Computed values

Ba$_2$FeVO$_6$ (No. 25) / PBEsol / lattice constant a 3.847 Å / lattice constant b 8.044 Å / lattice constant c 3.958 Å / density 6.474 g/cm³ / mean distance to the nearest neighbour 2.031 Å
MgCu$_3$O$_4$ (No. 156) / SevenNet-0 (machine-learned potential) / shear modulus (Hill average) 17.91 GPa / Young's modulus (Hill average) 51.10 GPa / elastic constant C11 155.7 GPa / elastic constant C12 121.9 GPa / elastic constant C13 96.11 GPa / elastic constant C33 124.1 GPa
ZnSiO$_3$ (No. 12), (010) plane strained biaxially by -2.4%, remaining dimensions unchanged / vdW-DF2 / energy relative to the unstrained cell 15.89 meV/atom / mean in-plane stress, positive in tension -10.56 GPa
CuMnSb (No. 119) / PBE / magnetic moment 0.00 μB/atom